First-principles data

crystal	system	theory	remark	result
one Cs atom on substrate-free monolayer 1H-WS2 with a W-centred vacancy including three of its first-shell S atoms (cut from the top face)	TS for passing through the sheet	r2SCAN+rVV10	-	signed height from the midplane of the layer, positive above -0.64 Å; Bader charge on the Cs atom 0.65 e; Hirshfeld moment on Cs 0.02 μ_B; total spin moment M_tot 1 μ_B; shortest Cs-S distance 2.89 Å; shortest Cs-W distance 3.12 Å
Ca/1H-MoTe2 monolayer with one upper-face Te monovacancy (one Ca atom, no substrate)	adsorbed from above	r2SCAN+rVV10	this method missed its lab check	signed height from the midplane of the layer, positive above 2.44 Å
one Pd atom on a free-standing GaS monolayer missing one S atom from its upper face	at its energetically most favourable site	r2SCAN+rVV10	-	signed height from the midplane of the layer, positive above 0.60 Å; Bader charge on the Pd atom -0.93 e; Hirshfeld moment on Pd 0.00 μ_B; total spin moment M_tot 0.0 μ_B; shortest Pd-Ga distance 2.33 Å
one niobium atom on free-standing monolayer 1H-WSe2 with oxygen in place of one selenium of the upper face	initial adsorption site, atom arriving from below	r2SCAN+rVV10	this method missed its lab check	signed height from the midplane of the layer, positive above -3.18 Å
one Cs atom on free-standing monolayer 1H-TaS2 with O in place of one S of the upper face	where it lands from above	rev-vdW-DF2	the same calculation in r2SCAN+rVV10 missed its lab check	signed height from the midplane of the layer, positive above 3.86 Å
isolated Cs atom on defective free-standing ML 1T-HfSe2 (one V_Se, upper Se sublayer)	TS for passing through the sheet	r2SCAN+rVV10	-	signed height from the midplane of the layer, positive above -1.00 Å; Bader charge on the Cs atom 0.72 e; shortest Cs-Se distance 3.08 Å; shortest Cs-Hf distance 3.79 Å; distortion energy of the sheet 4.87 eV